Computed values

| crystal | space group | case | functional | remark | result |
|---|---|---|---|---|---|
| BeMg₂SSeTe | Cm | - | AM05 | doubtful: it includes the strain energy of another functional's geometry | formation energy from the elements -0.89 eV per atom |
| NbS₄W | R3m | selenium incorporated on the sulfur sublattice (site 3 of 8), 1/24 substitution | rVV10 | doubtful: it relaxed to a cell whose proportions differ from the given one's by over 8% | N(E) within ~0.4 eV of EF 0.377 states/eV per atom |
| AgFe₂S₃ | P2₁/c | (010) face, 9.2 Å thick layer | HSE06 | - | net magnetic moment μ 1.06 μB/atom |
| Rb2PdH4 | P42/mnm | (100) surface, 8.7 Å film | r2SCAN+D3(BJ) | - | CBM depth below vacuum 1.35 eV |
| BaCaZn | P4/nmm | (110) surface, 8.1 Å film | HSE12s | - | calculated energy band gap 0.00 eV |
| PdSb₂Ti₅ | I4/mcm | - | PBEsol | - | formation energy from the elements -0.55 eV per atom |
| Cu₂Se₂SnTe₂Zn | Fmm2 | - | LDA | doubtful: the average over energy may be far from the value at the Fermi level itself, and can even change the other way | N(E) within ~0.4 eV of EF 0.195 states/eV per atom |
| Ag₇Cu₂ | P1̄ | (100) face, 14.4 Å thick layer | r²SCAN | doubtful: a label or description may not fit the structure that was computed | N(E) within ~0.2 eV of EF 0.241 states/eV per atom |
| O₃SnZr | R3̄ | neutral oxygen vacancy, pure-element reservoirs, 40-atom supercell | rVV10 | - | energy of formation 5.62 eV |
| Nb13Rh3 | Amm2 | Au substituting for Rh (next to 12 Nb and 2 Rh), 1 in 6 | N12 | - | N(E) within ~0.4 eV of EF 0.890 states/eV per atom |
| Pu3Ga | Pm-3m | (111) surface, 5.1 Å film | LDA | not the ground state; doubtful: differences from other cells or methods may come from unequal k-meshes, smearings or other settings | maximum site-projected spin moment 4.977 μB |
| Bi₂LaSb₂ | Cmcm | (001) face, 9.5 Å thick layer | PBEsol | - | average nearest-neighbour interatomic distance 3.027 Å; slab thickness between the outermost nuclei 9.106 Å; minimum atomic pair distance r_min 2.940 Å |
| Co₄CuPt₂ | R3̄m | - | r²SCAN | - | net magnetic moment μ 1.15 μB/atom |
| Cd₂MgTe₃ | P2₁ | neutral tellurium vacancy (site 3 of 3), pure-element reservoirs, 24-atom supercell | MACE-MPA-0 (machine-learned potential) | - | energy of formation 2.86 eV |
| BiBrO₂Sr | P2₁/m | (010) face, 10.6 Å thick layer | HSEsol | - | calculated energy band gap 4.13 eV |
| TiTa2Nb2 | C2/m | (110) surface, 13.0 Å film | HISS | - | N(E) within ~0.2 eV of EF 0.922 states/eV per atom |
| CO₅Sc₅ | C2/m | - | PBEsol | - | Debye temperature from elastic constants 772.2 K |
| BaBiCa₂PbSSb | I4mm | - | MACE-MPA-0 (machine-learned potential) | - | highest phonon frequency at q = 0 for the cell used in the calculation 321.2 cm⁻¹ |
| Au₂BiNi₆SbSn₄ | P1 | - | PBEsol | - | volume per atom 17.3 Å3/atom |
| La₃LiMgSr | I4/mmm | - | PET-OMat-S (machine-learned potential) | - | Voigt–Reuss–Hill shear modulus 12.35 GPa; VRH Young's modulus 31.33 GPa; highest phonon frequency at q = 0 for the cell used in the calculation 263.4 cm⁻¹; SrLa₃Mg₂–SrLa₃Li₂ mixing energy (P4/mmm endmembers as reference) -1.733 meV/atom; ν_VRH 0.268; longitudinal wave speed cL in a polycrystal 3.051 km/s |
| Ca₃N₈Ta₃Zr | R3̄m | neutral tantalum vacancy, cell size N_atoms = 30 | PBEsol | - | N(E) within ~0.4 eV of EF 0.316 states/eV per atom |
| BaCaCu2Si2 | P-3m1 | (11-20) surface, 4.1 Å film | vdW-DF3-opt1 | - | N(E) within ~0.2 eV of EF 0.992 states/eV per atom |
| IrPtTi | P6₃/mmc | (112̄0) face, 8.7 Å thick layer | HSE03+SOC | - | calculated energy band gap 0.00 eV |
| BrCuI₂ | P2₁/m | - | evGW0@r2SCAN | - | calculated energy band gap 1.32 eV |